We ran r2SCAN + SOC on Tl₂SnCl₂F₄ in No. 12 and found that its valence-band spin-splitting energy is 0.00 meV, its spin-splitting coefficient α_VB is 0.00 eV Å, its energy separation of the spin-split conduction bands is 0.00 meV and its spin-splitting coefficient α_CB is 0.00 eV Å.
We ran r2SCAN + SOC on RaSrPo₂ in No. 166 and found that its valence-band spin-splitting energy is 0.00 meV, its spin-splitting coefficient α_VB is 0.00 eV Å, its energy separation of the spin-split conduction bands is 0.00 meV and its spin-splitting coefficient α_CB is 0.00 eV Å.
We ran r2SCAN + SOC on Zr2Br3Cl in Pmn21 and found that its valence-band spin-splitting energy is 12 meV and its energy separation of the spin-split conduction bands is 9 meV.
When Ag₂SnCl₄ in No. 141 is calculated with r2SCAN + SOC, the valence-band spin-splitting energy is 0.00 meV, the spin-splitting coefficient α_VB is 0.00 eV Å, the energy separation of the spin-split conduction bands is 0.00 meV and the spin-splitting coefficient α_CB is 0.00 eV Å.